Simulation summary

r2SCAN+SOC run on NbAu2 in P6/mmm finished: electronic DOS in a window of about ±0.2 eV centered on the Fermi energy = 0.280 states/eV per atom, mean carrier speed at the Fermi energy = 6.719 10⁵ m/s
rVV10 run on HfTaS3Se in Pm, nanosheet, 1 monolayer (remark: doubtful) finished: electronic DOS in a window of about ±0.2 eV centered on the Fermi energy = 0.405 states/eV per atom
r2SCAN+rVV10 run on Sr2Zn2GeSn in P-6m2 finished: electronic DOS in a window of about ±0.2 eV centered on the Fermi energy = 0.237 states/eV per atom
r2SCAN+SOC run on LaZrNbN3 (010) in P2_1/m, 9.9 Å slab finished: electronic DOS in a window of about ±0.2 eV centered on the Fermi energy = 0.397 states/eV per atom